Simulation summary

| Crystal | Space group | Case | Method | Remark | Volume [Å³ per atom] |
|---|---|---|---|---|---|
| RbInF2Cl2 | P4/mmm | - | PBEsol+D3(BJ) | - | 23.4 |
| Na4Cl3Br | Pm-3m | - | r2SCAN meta-GGA | - | 23.2 |
| CuH6IrK2 | P-3m1 | biaxially strained by +1% in the (0001) plane | vdW-DF-cx | - | 14.0 |
| Co2NiTa | P4/mmm | - | DFT (PBEsol) | - | 11.7 |
| Ca2PdSn | P4/mmm | - | r2SCAN+SOC | - | 24.6 |
| WSiO4 | I41md | - | HSE06 hybrid DFT | - | 9.3 |
| AlCaPdSi2 | I-4m2 | biaxially strained by +2.4% in the (100) plane | HSE06 hybrid DFT | - | 18.1 |
| CsKO4Sb2 | C2 | - | OFR2 | doubtful: it relaxed to a cell whose proportions differ from the given one's by over 8% | 21.6 |